DFT results

rhombohedral RbK4CuSb2 (space group R-3m, no. 166) by DFT (PBEsol) → elastic tensor component C13 4.74 GPa, elastic tensor component C33 42.12 GPa, elastic tensor component C44 1.40 GPa, polycrystalline Poisson's ratio ν (Hill average) 0.354
tetragonal YScAuAg (space group P4mm, no. 99) by DFT (PBEsol) → elastic tensor component C13 76.35 GPa, elastic tensor component C33 136.0 GPa, elastic tensor component C44 39.70 GPa, polycrystalline Poisson's ratio ν (Hill average) 0.329, vL (polycrystal) 4.025 km/s, vt (polycrystal) 2.033 km/s